Simulation summary

an adatom of F on free-standing monolayer SnSe (puckered) | r2SCAN+rVV10 | favoured charge state q for E_F in the middle of the gap: -1 e
an adatom of F on free-standing monolayer WS2 (2H) under 2% biaxial tension | HSE | favoured charge state q for E_F in the middle of the gap: 0.00 e | most positive thermodynamically stable charge: 1 e | most negative stable charge state: -1 e
single Li adatom on a freestanding 1T-HfS2 monolayer | dielectric-dependent range-separated hybrid r2SCAN | favoured charge state q for E_F in the middle of the gap: 1 e | most positive thermodynamically stable charge: 1 e | most negative stable charge state: 0.00 e
C on S's site in free-standing monolayer MoS2 (2H) under 2% biaxial compression | dielectric-dependent range-separated hybrid r2SCAN | favoured charge state q for E_F in the middle of the gap: 0.00 e | most positive thermodynamically stable charge: 0.00 e | most negative stable charge state: -1 e
Zn on In's site beside a vacancy of Se in free-standing monolayer InSe | dielectric-dependent range-separated hybrid r2SCAN | favoured charge state q for E_F in the middle of the gap: 0.00 e | most positive thermodynamically stable charge: 1 e | most negative stable charge state: -1 e
cubic SrTiO3 in Pm-3m, interstitial Cr, with the pure elements as reservoirs | r2SCAN with HSE06 band edges (remark: a lower state may be missing; not checked against measurements) | favored charge state for the Fermi level at the gap center: 3 e
adsorbed aluminum atom on a freestanding β-Sb monolayer | HSE | favoured charge state q for E_F in the middle of the gap: 0.00 e | most positive thermodynamically stable charge: 1 e | most negative stable charge state: -1 e
Sb on S's site in free-standing monolayer GaS | rev-vdW-DF2 | favoured charge state q for E_F in the middle of the gap: -1 e
C on Te's site beside a vacancy of Te across the layer in free-standing monolayer 2H-MoTe2 | rev-vdW-DF2 | favoured charge state q for E_F in the middle of the gap: 0.00 e
Cr replacing one Mo atom in an isolated Janus MoSSe monolayer of 2H type | r2SCAN+rVV10 | favoured charge state q for E_F in the middle of the gap: 0.00 e
an adatom of Al on free-standing monolayer GaTe | rev-vdW-DF2 | favoured charge state q for E_F in the middle of the gap: 1 e
W_ad on free-standing ML 2H-WSe2 at 4% tensile biaxial strain | r2SCAN+rVV10 | favoured charge state q for E_F in the middle of the gap: 0.00 e
Se-substitutional As in freestanding ML GaSe | r2SCAN+rVV10 | favoured charge state q for E_F in the middle of the gap: -1 e
Cl-substitutional P in freestanding ML BiOCl | HSE (remark: a further charge may be stable) | favoured charge state q for E_F in the middle of the gap: 2 e | most positive thermodynamically stable charge: 2 e | most negative stable charge state: -2 e